DFT results

Crystal; Symmetry; Case; Method; Remark; Result; experimental value
TiCN2; R-3m; -; r2SCAN meta-GGA; -; "density 3.49 g/cm³; energy above competing phases 461 meV/atom; cohesive energy 6.01 eV/atom; states at Fermi level 0.18 per eV per atom"; -
nickel iron chromium oxide Ni2FeCrO5; C2/m; -; r2SCAN+U; -; energy above competing phases 60 meV/atom; -
magnesium scandium aluminum nitride Mg3ScAlN4; P2_1/c; -; r2SCAN meta-GGA; -; "density 3.18 g/cm³; energy above competing phases 13 meV/atom; cohesive energy 4.89 eV/atom"; -
intermetallic LuIrBe4; F-43m; -; r2SCAN meta-GGA; -; net magnetic moment 0.00 μB/atom; -
gallia; C2/m; (2 0 -3) facet; r2SCAN meta-GGA; perhaps lowered by a distortion; surface energy 0.65 J/m2; -
full-Heusler AlFeTi2; Fm-3m; -; DFT (PBEsol); -; "largest atomic moment 1.18 μB; magnetisation 0.00 T; size of the spin polarisation at Fermi level 0.00 %; lead of parallel spins over the best other order -9 meV per magnetic atom"; -
intermetallic ZrTi2Mn3; R3m; (20-25) facet; r2SCAN meta-GGA; -; surface energy 1.97 J/m2; -
silver(I) sulfide; Cmcm; -; r2SCAN meta-GGA; -; formation energy -0.12 eV/atom; Ag2S (α): formation enthalpy -33 kJ/mol, or -0.114 eV/atom (298.15 K)
Ba6Ir5Ni5O30Rb4; R-3m; (01-12) facet; r2SCAN meta-GGA; -; work function 3.94 eV; -
BiNi2AlO6; P21; -; r2SCAN+U+rVV10; the magnetic order is undecided; net magnetic moment 0.00 μB/atom; -
vanadium molybdenum oxide V2MoO7; P-1; -; r2SCAN+U+rVV10; -; calculated band gap 0.00 eV; -
NiAl2O5; C2/m; -; r2SCAN+U; -; "density 4.11 g/cm³; energy above competing phases 168 meV/atom"; -
Al4Mg2N8SiZr; Pm; -; r2SCAN meta-GGA; -; formation energy -1.50 eV/atom; -
manganese vanadium oxide Mn2VO6; P2_1/c; -; r2SCAN+U; -; density 5.01 g/cm³; -
lithium magnesium bismuth telluride LiMg3BiTe2; Pmn2_1; -; HSE06 hybrid DFT; -; calculated least direct gap 1.57 eV; -
intermetallic TiW3Fe4; Im-3m; -; r2SCAN meta-GGA; -; volume 13.6 Å³/atom; -